| formula | case | method | remark | net Ir growth per cycle (200 °C) [atoms/nm²] |
|---|---|---|---|---|
| CH3OH-based thermal ALD of iridium on Ir(111) from the acetylacetonate precursor Ir(C2H4)2(acac) | doses: 10 Pa for 2 s then 100 Pa for 10 s, with 5 s purges, acac: acetylacetonate | a mean-field microkinetic model on optB88-vdW//rev-vdW-DF2 (worse than guessing on published processes) | this model missed its lab check; the model has no sink for the precursor's carbon, so any that stays limits growth; no growth of Ir, with solid C favoured; that may be false, as this functional puts deposition too far uphill | 0.00 |